Calculated properties

Compound & Space group & Method & Volume [A^3/atom] \\
\hline
K2AgF6 & I4/mmm & DFT-r2SCAN & 15.7 \\